Computed values

C₁₄H₈Cl₅O₃PS [P1̄] / r2SCAN+rVV10 / electron effective mass: 4.00 m_e
CsTmZnS₃ [Cmcm] / r2SCAN+rVV10 / electron effective mass: 0.60 m_e
Tl₂Nb₆VCl₁₈ [R3̄] / r2SCAN+U / electron effective mass: 20.00 m_e
K₂TbIO₆ [Fm3̄m] / r2SCAN meta-GGA / electron effective mass: 0.52 m_e
Be₂TeSe [P4̄m2] / r2SCAN meta-GGA / electron effective mass: 0.35 m_e
NaMgNiAtO6 [P312] / r2SCAN+U / electron effective mass: 0.88 m_e
Rb2CuP [Cmcm] / r2SCAN+rVV10 / electron effective mass: 0.44 m_e
Zr₂CoIrAs₂ [Pm] / r2SCAN meta-GGA / electron effective mass: 2.70 m_e
Sr6AsN2Cl3 [C2/m] / r2SCAN+rVV10 / electron effective mass: 0.59 m_e
FePaMoO₆ [P3̄1c] / r2SCAN+U / electron effective mass: 1.30 m_e
Ba₃As₂O [Pbam] / r2SCAN+rVV10 / electron effective mass: 0.90 m_e
Rb₃Np₃SnS₈ [R3̄m] / r2SCAN+rVV10 / electron effective mass: 0.88 m_e
Rb₂UIBr₅ [Cm] / r2SCAN+U / electron effective mass: 9.70 m_e
elpasolite K₂NaScF₆ [Fm3̄m] / r2SCAN meta-GGA / electron effective mass: 18.00 m_e
Bi3O2(AsO4)2 [P-1] / r2SCAN meta-GGA / electron effective mass: 3.90 m_e
K₂AgFeCl₆ [P2₁/c] / r2SCAN+U+rVV10 / electron effective mass: 3.30 m_e